Calculated properties

Cd4Se3Te in R3m was studied in HSE, where its computed widest gap near the Fermi level equals 0.904 eV and its computed gap between filled and empty levels equals 0.904 eV.
the Y-Zn-Sn compound YZn2Sn2 in Cmcm was studied in r²SCAN (remark: doubtful), where its density of states within about 0.2 eV of the Fermi level equals 0.214 states/eV per atom.
Zn replacing Sn (Zn(Sn)) in Ca-Pt-Ga-Sn compound Ca3PtGa3Sn2 in P31m (1/6 substitution) was studied in GGA-PBEsol, where its density of states within about 0.4 eV of the Fermi level equals 0.401 states/eV per atom.
the cadmium titanium oxide Cd2TiO4 in P4_322 was studied in HSE, where its median energy of the optical transitions equals 7.699 eV.
Within r²SCAN, Co replacing Cr (Co(Cr)) in Cr-Ga compound CrGa4 in R-3m (1/5 substitution) is found to have a substitution energy of 0.21 eV.
Within DFT-LDA, a neutral O vacancy (4-fold site) in CdSnWO6 in P42nm (36-atom cell, from the pure elements) (remark: doubtful: it includes the strain energy of another functional's geometry) is found to have a formation energy of 4.09 eV.
A neutral Ta monovacancy (V(Ta)) (next to 8 Ir and 4 Ta) in Ta-Ir compound Ta3Ir5 in Cmmm (32-site supercell, μ_Ir at the Ir-rich limit) was studied in BEEF-vdW (remark: doubtful: it includes the strain energy of another functional's geometry), where its formation energy equals 0.65 eV.
the Sr-Ag-Zn-Al compound Sr2Ag3ZnAl4 in P-4m2 was studied in r²SCAN, where its bulk modulus equals 63 GPa.
A (100)-oriented surface of zirconium nickel boride ZrNi5B2 in Immm (8.4 Å thick film) was studied in r²SCAN, where its density of states within about 0.2 eV of the Fermi level equals 0.490 states/eV per atom.
Within r²SCAN, a neutral Ir vacancy in Ti2IrGe2 in P4/mnc (40-atom cell) is found to have a density of states within about 0.4 eV of the Fermi level of 0.677 states/eV per atom.
Within r2SCAN+rVV10, the Ir-Co-Ni-Al compound IrCoNi4Al6 in I4mm is found to have a density of states within about 0.4 eV of the Fermi level of 0.466 states/eV per atom.
Within r²SCAN, the Sr-Ca compound Sr2Ca in I4/mmm is found to have a lattice constant a of 4.233 Å, a lattice constant c of 17.42 Å, a density of 2.291 g/cm³, a mean distance to the nearest neighbour of 4.100 Å and a shortest distance between two atoms of 4.100 Å.
Within GGA-PBEsol, a neutral Ba monovacancy (V(Ba)) in ordered Ba0.8Ca0.2F2 in I4/m (supercell size: 30 atoms) is found to have a net spin moment of the cell of 2 μB and a largest spin moment on one atom of 0.482 μB.
the La-Au-Ga compound LaAuGa2 in Cmcm was studied in GGA-PBEsol, where its volume equals 20.3 Å³/atom.
Within optB88-vdW, Ga replacing Mg (Ga(Mg)) (site 1 of 4) in Mg-In-Al compound Mg9In2Al in P4/mmm (1/36 substitution) is found to have a density of states within about 0.4 eV of the Fermi level of 0.395 states/eV per atom.
Within optB88-vdW, Al replacing B (Al(B)) (8-fold site) in calcium tungsten boride CaW2B6 in Immm (1/18 substitution) is found to have a density of states within about 0.4 eV of the Fermi level of 0.304 states/eV per atom.
Within r²SCAN, the W-Cr-Fe-Al compound WCrFeAl in F-43m (remark: without LO-TO splitting) is found to have a highest zone-center phonon frequency of 359 cm-1.
KInGe2O6 (001) in C2/c (10.9 Å thick film) was studied in GGA-PBEsol, where its computed band gap equals 1.43 eV.
the hafnium zirconium nitride HfZr2N in Immm was studied in r2SCAN+SOC, where its formation energy equals -1.02 eV/atom.
Within HSE, a (10-10)-oriented surface of silver copper fluoride AgCuF6 in R-3 (6.1 Å thick film) is found to have a net magnetic moment of 0.12 μB/atom.
Rb4AuICl2 in P2/m was studied in r2SCAN+D3(BJ)-ATM, where its computed widest gap near the Fermi level equals 3.583 eV and its computed gap between filled and empty levels equals 3.583 eV.
Within BLYP, the Zr-Pd-Au compound ZrPd6Au2 in C2/m is found to have a density of states within about 0.2 eV of the Fermi level of 0.399 states/eV per atom.
Within PET-OMat-S (machine-learned potential), the Ru-Ir-Co compound RuIr2Co in Cm is found to have a bulk modulus of 257 GPa.
As replacing P (As(P)) (site 2 of 2) in P2WO8 in C2/m (1/8 substitution) was studied in HSE, where its computed widest gap near the Fermi level equals 3.658 eV and its computed gap between filled and empty levels equals 3.658 eV.
C substituting for N in Ta3Zn2N in P4132 (1 in 4) was studied in PET-OMAD-S (machine-learned potential), where its substitution energy equals 1.39 eV.
Within r2SCAN0, the neutral Au self-interstitial (Au(i)) in scandium gold oxide ScAuO3 in Cmmm (supercell size: 30 atoms) is found to have a computed widest gap near the Fermi level of 0.881 eV, a computed gap between filled and empty levels of 0.881 eV, a net spin moment of the cell of 1 μB and a largest spin moment on one atom of 0.379 μB.
Within SevenNet-l3i5 (machine-learned potential), Sc replacing Zr (Sc(Zr)) (6-fold site) in zirconium iron antimonide Zr10FeSb5 in C2 (1/20 substitution) is found to have a substitution energy of -0.01 eV.
The (100) surface of Ba2Bi in I4/mmm (5.2 Å film) was studied in GGA-PBEsol, where its work function equals 2.05 eV.
Within SOGGA, the (11-20) surface of TaWC2 in P-6m2 (5.9 Å film) is found to have a density of states within about 0.2 eV of the Fermi level of 0.659 states/eV per atom.
The (100) surface of Y2HfRh2 in P4/mbm (13.9 Å film) was studied in vdW-DF-cx, where its density of states within about 0.2 eV of the Fermi level equals 1.000 states/eV per atom.
Within r2SCAN+SOC, GdNbO4 in I41/a is found to have a largest spin moment on one atom of 6.698 μB and a largest orbital moment on one atom, in size of 0.007 μB.
Within MACE-MPA-0+D3(BJ) (machine-learned potential), Y6TaNbO14 in C2 is found to have a transverse speed of sound in a polycrystal of 3.696 km/s and an elastic Debye temperature of 514.6 K.